Computed values

compound	symmetry	theory	result
orthorhombic Tb3MnB7	Cmcm	r²SCAN	intraband plasma frequency 1.48 eV; vF,rms 2.20 ×10⁵ m/s; resistivity–mean free path product (ρλ) 56.3 ×10⁻¹⁶ Ω m²; minimum plasma frequency 1.18 eV; maximum plasma frequency 1.65 eV; ρ × λ (best axis) 45.0 ×10⁻¹⁶ Ω m²
orthorhombic TbVB4	Pbam	r²SCAN	intraband plasma frequency 1.87 eV; vF,rms 2.80 ×10⁵ m/s; resistivity–mean free path product (ρλ) 43.0 ×10⁻¹⁶ Ω m²; minimum plasma frequency 1.50 eV; maximum plasma frequency 2.26 eV; ρ × λ (best axis) 33.4 ×10⁻¹⁶ Ω m²
monoclinic Pd2Ag5Au4	P2/m	r²SCAN	intraband plasma frequency 5.92 eV; vF,rms 8.89 ×10⁵ m/s; resistivity–mean free path product (ρλ) 12.8 ×10⁻¹⁶ Ω m²; minimum plasma frequency 4.40 eV; maximum plasma frequency 7.69 eV; ρ × λ (best axis) 7.49 ×10⁻¹⁶ Ω m²
hexagonal Ca2Mg3Zn3Ge3	P-62m	r²SCAN	intraband plasma frequency 2.77 eV; vF,rms 5.10 ×10⁵ m/s; resistivity–mean free path product (ρλ) 34.8 ×10⁻¹⁶ Ω m²; minimum plasma frequency 2.14 eV; maximum plasma frequency 3.74 eV; ρ × λ (best axis) 20.4 ×10⁻¹⁶ Ω m²
Rb4Sc3USe8	R-3m	r2SCAN+rVV10	intraband plasma frequency 0.35 eV; vF,rms 1.53 ×10⁵ m/s; resistivity–mean free path product (ρλ) 662 ×10⁻¹⁶ Ω m²; minimum plasma frequency 0.21 eV; maximum plasma frequency 0.40 eV; ρ × λ (best axis) 506 ×10⁻¹⁶ Ω m²
orthorhombic ScIn	Cmcm	r²SCAN	intraband plasma frequency 3.24 eV; vF,rms 3.79 ×10⁵ m/s; resistivity–mean free path product (ρλ) 20.4 ×10⁻¹⁶ Ω m²; minimum plasma frequency 1.73 eV; maximum plasma frequency 3.87 eV; ρ × λ (best axis) 15.3 ×10⁻¹⁶ Ω m²
cubic LaCuZn2	F-43m	r²SCAN	intraband plasma frequency 3.66 eV; vF,rms 5.27 ×10⁵ m/s; resistivity–mean free path product (ρλ) 20.4 ×10⁻¹⁶ Ω m²
tetragonal LaCu2Al9	I41/amd	r²SCAN	intraband plasma frequency 4.15 eV; vF,rms 4.95 ×10⁵ m/s; resistivity–mean free path product (ρλ) 15.5 ×10⁻¹⁶ Ω m²; minimum plasma frequency 3.53 eV; maximum plasma frequency 5.17 eV; ρ × λ (best axis) 10.5 ×10⁻¹⁶ Ω m²
Hf4CoGe	P4/mcc	r²SCAN	intraband plasma frequency 2.64 eV; vF,rms 2.05 ×10⁵ m/s; resistivity–mean free path product (ρλ) 17.6 ×10⁻¹⁶ Ω m²; minimum plasma frequency 2.25 eV; maximum plasma frequency 3.29 eV; ρ × λ (best axis) 13.6 ×10⁻¹⁶ Ω m²
ThB6	Pm-3m	r²SCAN	intraband plasma frequency 6.58 eV; vF,rms 9.02 ×10⁵ m/s; resistivity–mean free path product (ρλ) 10.5 ×10⁻¹⁶ Ω m²
CaPdGa2Al4	P4/mmm	r²SCAN	intraband plasma frequency 5.34 eV; vF,rms 8.71 ×10⁵ m/s; resistivity–mean free path product (ρλ) 15.8 ×10⁻¹⁶ Ω m²; minimum plasma frequency 4.67 eV; maximum plasma frequency 5.65 eV; ρ × λ (best axis) 14.3 ×10⁻¹⁶ Ω m²
tetragonal Np2Be4AlSi3	P-4m2	r²SCAN	intraband plasma frequency 3.56 eV; vF,rms 4.94 ×10⁵ m/s; resistivity–mean free path product (ρλ) 20.7 ×10⁻¹⁶ Ω m²; minimum plasma frequency 2.56 eV; maximum plasma frequency 3.97 eV; ρ × λ (best axis) 16.9 ×10⁻¹⁶ Ω m²
tetragonal Zr3Ag2	I4/mmm	r²SCAN	intraband plasma frequency 4.11 eV; vF,rms 3.91 ×10⁵ m/s; resistivity–mean free path product (ρλ) 11.9 ×10⁻¹⁶ Ω m²; minimum plasma frequency 2.70 eV; maximum plasma frequency 4.66 eV; ρ × λ (best axis) 9.17 ×10⁻¹⁶ Ω m²
orthorhombic Ca2MgCu2	Immm	r²SCAN	intraband plasma frequency 5.29 eV; vF,rms 6.32 ×10⁵ m/s; resistivity–mean free path product (ρλ) 12.0 ×10⁻¹⁶ Ω m²; minimum plasma frequency 4.68 eV; maximum plasma frequency 5.57 eV; ρ × λ (best axis) 10.8 ×10⁻¹⁶ Ω m²
monoclinic Ag4FeF8	C2/m	r2SCAN+U	intraband plasma frequency 0.96 eV; vF,rms 1.79 ×10⁵ m/s; resistivity–mean free path product (ρλ) 101 ×10⁻¹⁶ Ω m²; minimum plasma frequency 0.84 eV; maximum plasma frequency 1.03 eV; ρ × λ (best axis) 87.3 ×10⁻¹⁶ Ω m²
monoclinic La5Ni2Ge5	C2/m	r²SCAN	intraband plasma frequency 2.00 eV; vF,rms 2.37 ×10⁵ m/s; resistivity–mean free path product (ρλ) 33.4 ×10⁻¹⁶ Ω m²; minimum plasma frequency 1.48 eV; maximum plasma frequency 2.62 eV; ρ × λ (best axis) 22.5 ×10⁻¹⁶ Ω m²
orthorhombic CoNi	Pmmn	r²SCAN	intraband plasma frequency 6.82 eV; vF,rms 4.51 ×10⁵ m/s; resistivity–mean free path product (ρλ) 6.61 ×10⁻¹⁶ Ω m²; minimum plasma frequency 6.23 eV; maximum plasma frequency 7.34 eV; ρ × λ (best axis) 5.75 ×10⁻¹⁶ Ω m²
orthorhombic CuAg4Ga2	Cmmm	r²SCAN	intraband plasma frequency 6.51 eV; vF,rms 9.90 ×10⁵ m/s; resistivity–mean free path product (ρλ) 12.1 ×10⁻¹⁶ Ω m²; minimum plasma frequency 4.61 eV; maximum plasma frequency 7.74 eV; ρ × λ (best axis) 8.92 ×10⁻¹⁶ Ω m²
orthorhombic HfGa2Al8	Immm	r²SCAN	intraband plasma frequency 5.54 eV; vF,rms 7.56 ×10⁵ m/s; resistivity–mean free path product (ρλ) 12.8 ×10⁻¹⁶ Ω m²; minimum plasma frequency 5.52 eV; maximum plasma frequency 5.58 eV; ρ × λ (best axis) 12.5 ×10⁻¹⁶ Ω m²
triclinic Cu5Au4Al	P-1	r²SCAN	intraband plasma frequency 7.32 eV; vF,rms 10.3 ×10⁵ m/s; resistivity–mean free path product (ρλ) 9.72 ×10⁻¹⁶ Ω m²; minimum plasma frequency 6.85 eV; maximum plasma frequency 7.87 eV; ρ × λ (best axis) 8.63 ×10⁻¹⁶ Ω m²
tetragonal SrAu2SnGe	P4/nmm	r²SCAN	intraband plasma frequency 5.29 eV; vF,rms 8.44 ×10⁵ m/s; resistivity–mean free path product (ρλ) 15.2 ×10⁻¹⁶ Ω m²; minimum plasma frequency 4.93 eV; maximum plasma frequency 5.46 eV; ρ × λ (best axis) 13.8 ×10⁻¹⁶ Ω m²
trigonal Ag2Au9Ga4	P-3m1	r²SCAN	intraband plasma frequency 6.61 eV; vF,rms 9.69 ×10⁵ m/s; resistivity–mean free path product (ρλ) 11.6 ×10⁻¹⁶ Ω m²; minimum plasma frequency 4.51 eV; maximum plasma frequency 7.44 eV; ρ × λ (best axis) 9.59 ×10⁻¹⁶ Ω m²
cubic NiZn3	Pm-3m	r²SCAN	intraband plasma frequency 8.36 eV; vF,rms 10.0 ×10⁵ m/s; resistivity–mean free path product (ρλ) 7.12 ×10⁻¹⁶ Ω m²
β-PdH	-	r²SCAN	intraband plasma frequency 6.76 eV; vF,rms 8.19 ×10⁵ m/s; resistivity–mean free path product (ρλ) 8.96 ×10⁻¹⁶ Ω m²